* interface between trichromium silicide and AlGaAs2(001): r2SCAN with HSE06 band edges (remark: this method failed a lab check: a barrier's change between two contacts on one III–V crystal; this method failed a lab check: a barrier's change between two nitrides or other such compounds on Si or Ge) n-type Schottky barrier 1.09 eV, p-type Schottky barrier 0.65 eV
* interface between ditungsten boride and indium phosphide (110): r2SCAN with HSE06 band edges (remark: this method failed its lab check) n-type Schottky barrier 0.22 eV, p-type Schottky barrier 1.11 eV
* interface of Ti(0001) on 4H-SiC(0001): r2SCAN (remark: the cell has a built-in field; an idealized interface; this method failed its lab check on Si and Ge) Schottky barrier height for electrons 0.95 eV, p-type SBH 1.65 eV
* interface between palladium hydride and zinc oxide (10-10): r2SCAN with HSE06 band edges (remark: this method failed its lab check) n-type Schottky barrier 0.15 eV, p-type Schottky barrier 2.35 eV
* aluminum(001)/magnesium fluoride (110) interface: r2SCAN+rVV10 with HSE06 band edges n-type Schottky barrier 2.20 eV
* amorphous Al0.6Mg0.4O1.3 on top of gallium nitride: r2SCAN with hybrid band edges (remark: a learned potential made the glass; this method failed a lab check: barrier for electrons) CBO (Al0.6Mg0.4O1.3 relative to GaN) 1.781 eV
* ditantalum boride (001)/praseodymium oxybromide (001) stack: r2SCAN+rVV10 with HSE06 band edges (remark: this method failed a lab check: a barrier's change between two metals on one substrate; 4f levels left out) n-type Schottky barrier 1.14 eV, p-type Schottky barrier 4.23 eV
* vanadium disulfide–single-layer phosphorene interface: r2SCAN+rVV10 with HSE06 band edges (remark: this method failed a lab check: a barrier's change between two contacts, against spectra) n-type Schottky barrier 1.29 eV, p-type Schottky barrier 0.227 eV
* interface between calcium and germanium(110): r2SCAN with HSE06 band edges n-type Schottky barrier 0.56 eV, p-type Schottky barrier 0.09 eV
* VPt2 on Ge(001): r2SCAN with HSE06 band edges (remark: this method failed its lab check) n-type Schottky barrier 0.74 eV, p-type Schottky barrier -0.08 eV
* interface between TiIr3 and SiGe(110): r2SCAN with HSE06 band edges (remark: this method failed its lab check) n-type Schottky barrier 0.74 eV, p-type Schottky barrier 0.29 eV
* ruthenium(10-10)–single-layer zirconium diselenide interface: r2SCAN+rVV10 with HSE06 band edges (remark: the sheet didn't stay whole; this method failed a lab check: a barrier's change between two contacts, against spectra) n-type Schottky barrier 0.465 eV, p-type Schottky barrier 0.577 eV
* Pt3Sn(111)–single-layer germanium monosulfide interface: r2SCAN+rVV10 with HSE06 band edges (remark: the sheet didn't stay whole; this method failed a lab check: a barrier's change between two contacts, against spectra) n-type Schottky barrier 1.117 eV, p-type Schottky barrier 1.282 eV
* tantalum(110)/silicon(110) stack: r2SCAN+rVV10 with HSE06 band edges (remark: this method failed a lab check: a barrier's change between two metals on one substrate) n-type Schottky barrier 0.56 eV, p-type Schottky barrier 0.55 eV; vs measured: Ta on Si: Schottky barrier for electrons 0.59 eV (n-type Si, contact is silicide formed by reaction of the metal)
* interface between TaNi2 and Ga2AsSb(001): r2SCAN with HSE06 band edges (remark: this method failed its lab check) n-type Schottky barrier 0.23 eV, p-type Schottky barrier 0.18 eV
* RuSb on AlN(000-1): r2SCAN with HSE06 band edges (remark: this method failed its lab check) n-type Schottky barrier 3.30 eV, p-type Schottky barrier 2.30 eV